Calculated properties

GGA-PBEsol predicts that the ordered Mg0.5Zn0.5S(110) surface (space group No. 122) (t_film = 3.9 Å) has a specific surface energy of 0.5 J/m2. r²SCAN predicts that the neutral Co vacancy (VCo) (4-fold site) in titanium cobalt germanide (Ti4Co7Ge6) (space group No. 229) (vs. pure elements, 34 atoms/cell) has a formation energy of 1.4 eV.